Computed values

PBEsol run on (10-10)-oriented Rb2LiTiCl6 surface [P-3m1], 6.0 Å film finished: magnetization M = 0.1 μB per atom
HSE06 run on In4Al2P5As [Pmm2], Pb substituting for Al (site 1 of 2), 1 in 4 finished: calculated HOMO-LUMO energy gap ΔE_HL = 0.000 eV
PBEsol run on Sn8Ge4Pb3Si [Pm] finished: volume per atom = 32 Å³ per atom
PBEsol run on BaLaNO [Pca21], (010) surface, 8.6 Å film finished: E_vac − E_CBM = 1.1 eV
HSEsol run on (11-20)-oriented CsClF6 surface [R-3m], 14.3 Å film finished: E_vac − E_CBM = 4.5 eV
r2SCAN run on Sc3NiZn2 [C2/m], point defect Pd_{Ni}, 1 in 4 finished: density of states N(E) averaged over approximately E_F ± 0.4 eV = 0.663 states/eV per atom
AM05 run on (11-20)-oriented ordered Rb0.5Na0.5PbAs surface [P3m1], 6.4 Å film (remark: doubtful: it includes the strain energy of another functional's geometry) finished: surface energy σ = 0.3 J m-2
LDA run on Rh6Sn6SbS5 [P1], far pair (remark: doubtful: it includes the strain energy of another functional's geometry) finished: energy of the pair relative to the two isolated defects = -0.159 eV
N12 run on Mg3MnO4 [Cmmm], point defect Ni_{Mn}, 1 in 8 finished: total spin moment per cell = 3 μ_B, maximum spin magnetic moment on a single atom = 4.332 μ_B
HSE06+D3 run on InGa5Se2S4 [Cm], 2D sheet, 1 layer finished: mean nearest-neighbour (NN) spacing = 2.376 Å, vertical distance between the top and bottom atoms = 4.927 Å, a = 3.682 Å, unit-cell edge length b = 19.18 Å
HSE06 run on InAl2N2As [Cm] finished: density of states N(E) averaged over approximately E_F ± 0.4 eV = 0.036 states/eV per atom
r2SCAN run on (100)-oriented SrRh2Bi2 surface [P2_1/m], 9.6 Å film finished: density of states N(E) averaged over approximately E_F ± 0.2 eV = 0.650 states/eV per atom